| compound | method | remark | result |
|---|---|---|---|
| gas-phase reaction WCl4 + H2 → WHCl3 + HCl | r²SCAN-D4//PBE0-D3(BJ) | not checked against measurements; oxidative addition wasn't searched | enthalpy of activation at 298 K (one step, relative to separated reactants) 111.6 kJ/mol |
| reaction SiBr$_4$(g) + Si$_2$H$_6$(g) → SiH$_3$SiBr$_3$(g) + SiH$_3$Br(g) | ωB97M-V//ωB97X-D3(BJ) | not checked against measurements | H(TS) − H(separated reactants) at 298 K on the singlet (S = 0) surface 253.7 kJ/mol |